1. ordered Mg₀.₂Cd₀.₄Hg₀.₄Se (No. 119): HISS volume 28 Å^3/atom